First-principles data

Formula, Symmetry, System, Theory, Remark, Formation energy E_f [eV]
Ti4NiAgAl6, Imm2, "neutral V_Al center (site 2 of 6), 24-atom cell, from the pure elements", HSE06, doubtful: it includes the strain energy of another functional's geometry, 1.6
Ba4Rh2AuZn, P-6m2, "neutral V_Au center, 32-atom cell, from the pure elements", r²SCAN+SOC, -, 1.7